DFT results

We ran LDA on Al4Se3S in P3m1 (remark: doubtful: it includes the strain energy of another functional's geometry) and found that its energy of formation is -0.7 eV/atom.
We ran r²SCAN on C1 Cr4 Mo4 N7 in P3m1, trigonal (+2.4% biaxial strain in the (0001) plane) (remark: doubtful) and found that its density of states within about 0.4 eV of the Fermi level is 0.617 states/eV per atom.